Calculated properties

At the DFT-r2SCAN level, intermetallic Sc4Rh2ZnGa [R-3m] shows an elastic constant (C11) of 178 GPa, an elastic constant (C12) of 85.7 GPa, an elastic constant (C13) of 80.0 GPa, an elastic constant (C33) of 182 GPa, an elastic constant (C44) of 42.3 GPa and an elastic constant (C14) of -7.1 GPa. According to DFT-r2SCAN, Y6As3P2S [C2/m] has an elastic constant (C46) of -8.7 GPa. According to r2SCAN+U, scandium chromium oxide (Sc2Cr2O7) [C2/m] has an elastic constant (C44) of 54.3 GPa, an elastic constant (C55) of 68.2 GPa, an elastic constant (C66) of 52.6 GPa, an elastic constant (C15) of -17.0 GPa, an elastic constant (C25) of 29.6 GPa and an elastic constant (C35) of 1.5 GPa. At the r2SCAN+rVV10 level, intermetallic In4Bi [C2/m] shows an elastic constant (C11) of 59.5 GPa, an elastic constant (C12) of 42.9 GPa, an elastic constant (C13) of 39.8 GPa, an elastic constant (C22) of 44.8 GPa, an elastic constant (C23) of 38.8 GPa and an elastic constant (C33) of 42.3 GPa. At the DFT-r2SCAN level, intermetallic BaPdAg2In [Imm2] shows an elastic constant (C44) of 19.5 GPa, an elastic constant (C55) of 18.5 GPa and an elastic constant (C66) of 8.6 GPa. According to DFT-r2SCAN, intermetallic W2NiRu [P4/mmm] has an elastic constant (C11) of 397 GPa, an elastic constant (C12) of 307 GPa, an elastic constant (C13) of 218 GPa, an elastic constant (C33) of 468 GPa, an elastic constant (C44) of 178 GPa and an elastic constant (C66) of 239 GPa. At the DFT-r2SCAN level, Sr2Cu(HSeO3)2(SeO3)2 [P-1] shows an elastic constant (C11) of 110 GPa, an elastic constant (C12) of 18.4 GPa, an elastic constant (C13) of 26.6 GPa, an elastic constant (C22) of 70.8 GPa, an elastic constant (C23) of 15.1 GPa and an elastic constant (C33) of 64.5 GPa. At the r2SCAN+rVV10 level, strontium indium bismuth phosphide (Sr2In2Bi2P) [C2/m] shows an elastic constant (C11) of 86.9 GPa, an elastic constant (C12) of 10.8 GPa, an elastic constant (C13) of 22.3 GPa, an elastic constant (C22) of 71.4 GPa, an elastic constant (C23) of 28.6 GPa and an elastic constant (C33) of 62.7 GPa. According to DFT-r2SCAN, L12 NiPt3 has an elastic constant (C11) of 351 GPa, an elastic constant (C12) of 206 GPa and an elastic constant (C44) of 115 GPa. At the DFT-r2SCAN level, Ag3Zn2Ga3 [P-1] shows an elastic constant (C11) of 102 GPa, an elastic constant (C12) of 71.1 GPa, an elastic constant (C13) of 69.0 GPa, an elastic constant (C22) of 118 GPa, an elastic constant (C23) of 66.5 GPa and an elastic constant (C33) of 120 GPa. At the DFT-r2SCAN level, SrGa2Sb2O7 [R32] shows an elastic constant (C11) of 109 GPa, an elastic constant (C12) of 71.1 GPa, an elastic constant (C13) of 24.8 GPa, an elastic constant (C33) of 81.9 GPa, an elastic constant (C44) of 12.7 GPa and an elastic constant (C14) of 8.1 GPa. At the DFT-r2SCAN level, Y4C7 [P21/c] shows an elastic constant (C44) of 52.5 GPa, an elastic constant (C55) of 65.4 GPa, an elastic constant (C66) of 68.9 GPa, an elastic constant (C15) of -8.7 GPa, an elastic constant (C25) of -2.5 GPa and an elastic constant (C35) of 0.5 GPa. At the DFT-r2SCAN level, intermetallic Sr4Ca8Mg [C2/m] shows an elastic constant (C46) of 2.6 GPa. At the DFT-r2SCAN level, double perovskite Ca2MgIrO6 shows an elastic constant (C44) of 92.9 GPa, an elastic constant (C55) of 76.4 GPa, an elastic constant (C66) of 78.0 GPa, an elastic constant (C15) of -4.2 GPa, an elastic constant (C25) of 0.6 GPa and an elastic constant (C35) of -1.7 GPa. At the DFT-r2SCAN level, intermetallic Mg5In2Sn2 [C2/m] shows an elastic constant (C11) of 71.4 GPa, an elastic constant (C12) of 29.5 GPa, an elastic constant (C13) of 38.9 GPa, an elastic constant (C22) of 74.4 GPa, an elastic constant (C23) of 30.2 GPa and an elastic constant (C33) of 67.4 GPa. According to DFT-r2SCAN, Pb4IF7 [Cmcm] has an elastic constant (C44) of 16.7 GPa, an elastic constant (C55) of 27.6 GPa and an elastic constant (C66) of 13.5 GPa. According to DFT-r2SCAN, intermetallic MgNiAu2 [I-4m2] has an elastic constant (C11) of 170 GPa, an elastic constant (C12) of 126 GPa, an elastic constant (C13) of 113 GPa, an elastic constant (C33) of 192 GPa, an elastic constant (C44) of 53.7 GPa and an elastic constant (C66) of 75.3 GPa. At the DFT-r2SCAN level, dysprosium cobalt boride (DyCo4B) [P6/mmm] shows an elastic constant (C11) of 262 GPa, an elastic constant (C12) of 118 GPa, an elastic constant (C13) of 111 GPa, an elastic constant (C33) of 322 GPa and an elastic constant (C44) of 76.1 GPa. According to DFT-r2SCAN, intermetallic Zr4FeCo3 [I4/mmm] has an elastic constant (C11) of 217 GPa, an elastic constant (C12) of 96.9 GPa, an elastic constant (C13) of 79.3 GPa, an elastic constant (C33) of 234 GPa, an elastic constant (C44) of 59.9 GPa and an elastic constant (C66) of 78.0 GPa. According to DFT-r2SCAN, scandium cobalt carbide (ScCo3C) [Pm-3m] has an elastic constant (C11) of 362 GPa, an elastic constant (C12) of 80.3 GPa and an elastic constant (C44) of 68.3 GPa. At the DFT-r2SCAN level, LaCrAl11 [C2/m] shows an elastic constant (C46) of -9.8 GPa. At the DFT-r2SCAN level, Hf2MnCoIr2Al2 [P-4m2] shows an elastic constant (C11) of 300 GPa, an elastic constant (C12) of 79.9 GPa, an elastic constant (C13) of 148 GPa, an elastic constant (C33) of 220 GPa, an elastic constant (C44) of 113 GPa and an elastic constant (C66) of 53.4 GPa. At the DFT-r2SCAN level, intermetallic Ta5Rh [C2/m] shows an elastic constant (C46) of 5.2 GPa. At the DFT-r2SCAN level, SrSn4(PO4)6 [R-3] shows an elastic constant (C15) of -0.9 GPa. According to r2SCAN+rVV10, thallium lead zirconium selenide (Tl2PbZrSe4) [C2/c] has an elastic constant (C44) of 35.1 GPa, an elastic constant (C55) of 33.4 GPa, an elastic constant (C66) of 21.6 GPa, an elastic constant (C15) of -9.4 GPa, an elastic constant (C25) of 12.0 GPa and an elastic constant (C35) of -7.1 GPa. According to DFT-r2SCAN, cerium manganese silicide (CeMnSi2) [Cmcm] has an elastic constant (C44) of 63.1 GPa, an elastic constant (C55) of 71.4 GPa and an elastic constant (C66) of 76.8 GPa. According to DFT-r2SCAN, intermetallic BaAuIn6 [P4/mmm] has an elastic constant (C11) of 66.9 GPa, an elastic constant (C12) of 37.4 GPa, an elastic constant (C13) of 37.4 GPa, an elastic constant (C33) of 86.1 GPa, an elastic constant (C44) of 23.7 GPa and an elastic constant (C66) of 20.8 GPa. According to DFT-r2SCAN, strontium palladium phosphide (Sr3Pd2P4) [C2/m] has an elastic constant (C11) of 122 GPa, an elastic constant (C12) of 43.9 GPa, an elastic constant (C13) of 51.7 GPa, an elastic constant (C22) of 143 GPa, an elastic constant (C23) of 49.0 GPa and an elastic constant (C33) of 138 GPa. At the DFT-r2SCAN level, Hf4MoIr3 [I4/mmm] shows an elastic constant (C11) of 339 GPa, an elastic constant (C12) of 165 GPa, an elastic constant (C13) of 131 GPa, an elastic constant (C33) of 378 GPa, an elastic constant (C44) of 83.0 GPa and an elastic constant (C66) of 80.6 GPa. At the DFT-r2SCAN level, intermetallic Mn6Ga29 [P-1] shows an elastic constant (C45) of 1.6 GPa, an elastic constant (C46) of 6.7 GPa and an elastic constant (C56) of 2.2 GPa. At the DFT-r2SCAN level, Sr2Fe2Ge2C [C2/m] shows an elastic constant (C44) of 39.9 GPa, an elastic constant (C55) of 29.8 GPa, an elastic constant (C66) of 41.6 GPa, an elastic constant (C15) of -10.0 GPa, an elastic constant (C25) of 11.5 GPa and an elastic constant (C35) of -24.6 GPa. According to DFT-r2SCAN, indium aluminum chromium sulfide (InAl2CrS6) [C2/c] has an elastic constant (C44) of 47.2 GPa, an elastic constant (C55) of 40.8 GPa, an elastic constant (C66) of 35.7 GPa, an elastic constant (C15) of 4.1 GPa, an elastic constant (C25) of 9.6 GPa and an elastic constant (C35) of -9.4 GPa.